{"compound": "Ga1 Te6 Y3", "space_group": "Cmc21", "system": "temperature: 900, bands: hse06, carriers: holes, doping: 19", "method": "AMSET without the carriers' screening of phonons (r2SCAN's bands fitted to HSE06's, with spin-orbit coupling)", "p-type Seebeck coefficient S (10¹⁹ cm⁻³, 900 K, AMSET) [μV/K]": 441, "(S²σ)_max for hole doping (AMSET, T = 900 K) [μW/(cm K²)]": 7.0, "peak thermoelectric power factor (PF) for holes along the most favorable axis calculated with AMSET at 900 K [μW/(cm K²)]": 9.8, "AMSET peak σS² along the most favorable axis divided by σS² along the least favorable axis at equal p-type doping and 900 K": 2.0, "maximum p-type thermoelectric figure of merit at 900 K (assumed κ_L)": 0.52}
{"compound": "Cs2 F2 S1 Zn1", "space_group": "Pnma", "method": "HSE06", "cell volume per atom [Å³/atom]": 26.1}
{"compound": "Al1 Ga1 Li1 Ni1", "space_group": "F-43m", "method": "r²SCAN", "density [g/cm^3]": 5.45, "energy relative to the most stable decomposition products [meV per atom]": 91, "atomization energy per atom [eV atom⁻¹]": 3.60, "DOS at the Fermi level [per eV per atom]": 0.24}
{"compound": "Nb2 O6 Ti1", "space_group": "P42/mnm", "method": "r²SCAN", "total magnetic moment per atom [μ_B/atom]": 0.00}
{"compound": "Mg3Nb2O8", "space_group": "C2/m", "system": "(021) surface", "method": "r²SCAN", "surface energy σ [J/m²]": 1.10}
{"compound": "Ac2Ge2O7", "space_group": "P21/c", "method": "r²SCAN", "bulk modulus K [GPa]": 77}
{"compound": "Bi2 Ge4 Se2 Te5", "space_group": "Cm", "method": "r2SCAN+D4", "cell volume per atom [Å³/atom]": 29.2}
{"compound": "Ga3 I1 Na4 O12 Ti3", "space_group": "P-43n", "method": "r²SCAN", "total magnetic moment per atom [μ_B/atom]": 0.00}
{"compound": "Ge1 K1 Sb1", "space_group": "R3m", "system": "temperature: 300, bands: hse06, carriers: electrons, doping: 19", "method": "r2SCAN's bands fitted to HSE06's (with spin-orbit coupling)", "bandgap of the input band structure (HSE06 with SOC) [eV]": 0.74}
{"compound": "Al3 Ca3 Si5 Sr1", "space_group": "P3m1", "system": "pair: Al Si", "method": "a learned potential", "lowest two-atom swap energy from a machine-learned potential (MLIP-relaxed cells, no DFT relaxation) [eV]": -0.05, "energy above the parent crystal of the most favorable other chemical ordering, from a machine-learning interatomic potential in cells optimized by it and not by DFT (smallest cells, or any if clearly below the parent) [meV per atom]": -2}
{"compound": "Ni1 O2", "space_group": "Fd-3m", "system": "temperature: 300", "method": "r2SCAN+U", "lattice thermal conductivity along the c axis at 300 K (BTE, r2SCAN+U) [W m-1 K-1]": 96.01, "relative increase in r²SCAN+U κ_ph at T = 300 K with isotope scattering switched off [%]": 11.1}
{"compound": "In4 O1", "space_group": "P-3m1", "system": "spin-orbit: if heavy", "method": "anisotropic Eliashberg theory in r2SCAN", "r2SCAN superconducting critical temperature from the anisotropic Eliashberg equations with any spin–orbit coupling (SOC) correction applied [K]": 3.8}
{"compound": "C12 P3 Y4", "space_group": "P-3m1", "method": "rev-vdW-DF2", "density [g/cm^3]": 3.77, "energy relative to the most stable decomposition products [meV per atom]": 33, "DOS at the Fermi level [per eV per atom]": 0.20}
{"compound": "C1 N2 Nb1 Ti2", "space_group": "P63mc", "method": "r²SCAN", "ω_log (r2SCAN) [meV]": 32.5, "clean-limit London penetration depth (r2SCAN) [nm]": 78, "ξ_0 (clean limit, r2SCAN) [nm]": 14, "relative width of the superconducting gap distribution on the Fermi surface (r2SCAN functional) [%]": 41, "λ⟨ω²⟩ (r2SCAN) [meV²]": 1446}
{"compound": "chalcopyrite CuBS2", "method": "r²SCAN", "E_form [eV atom⁻¹]": -0.45}
{"compound": "Ag3 Ga1 Rb2 Te4", "space_group": "Ibam", "system": "temperature: 300", "method": "Boltzmann equation in PET-MAD, on a structure that the potential relaxed and DFT didn't", "mean frequency-normalised phonon linewidth at 300 K from MLIP-based Boltzmann transport [%]": 8.93}
{"compound": "Ge3 Si1 Sn8", "space_group": "P-4", "method": "r²SCAN", "bulk modulus K [GPa]": 49}
{"compound": "zinc blende GaN", "system": "start: r²SCAN", "method": "G₀W₀@r2SCAN", "minimum direct G0W0 band gap (r2SCAN starting point) [eV]": 3.32, "lowest direct bandgap relative to the fundamental bandgap (one-shot GW from r2SCAN) [eV]": 0.00, "measured": "band gap = 3.3 eV (zincblende, direct)"}
{"compound": "tetragonal BaMoO4", "method": "r²SCAN", "total magnetic moment per atom [μ_B/atom]": 0.00}
{"compound": "Ga1 O6 Sb1 Ti1", "space_group": "P42nm", "method": "r2SCAN+U", "shear modulus of elasticity [GPa]": 114, "modulus of elasticity in tension [GPa]": 292}
{"compound": "Ag2 S4 Si1 Sr1", "space_group": "I222", "method": "r2SCANh", "total magnetic moment per atom [μ_B/atom]": 0.00}
{"compound": "Ga3 La3 O12 Sc2", "space_group": "Ia-3d", "system": "temperature: 300", "method": "r²SCAN", "c-axis lattice thermal conductivity at 300 K from the Boltzmann transport equation with r2SCAN [W m-1 K-1]": 6.78}
{"compound": "Ni2 Ta1 Zn1", "space_group": "Fm-3m", "method": "r2SCAN, with independent particles", "thin-film extinction coefficient (k) at λ = 365 nm": 2.58, "film n at 365 nm": 3.45}
{"compound": "LuSbTe3", "space_group": "R-3m", "system": "temperature: 600, bands: hse06, carriers: holes, doping: 19", "method": "AMSET without the carriers' screening of phonons (r2SCAN's bands fitted to HSE06's, with spin-orbit coupling)", "hole mobility at 600 K (AMSET) [cm² V⁻¹ s⁻¹]": 8, "hole mobility μ_h at 600 K along the second-highest-mobility axis (AMSET) [cm² V⁻¹ s⁻¹]": 11, "ratio of POP to total scattering rate for holes in the pristine crystal at T = 600 K [%]": 90, "1/τ_POP (holes, pure crystal, 600 K) [per ps]": 214.0, "AMSET carrier mobility at a p-type doping level of 10¹⁹ cm⁻³ and T = 600 K [cm² V⁻¹ s⁻¹]": 8, "hole conductivity σ_p from AMSET (10¹⁹ holes/cm³, 600 K) [S/cm]": 13}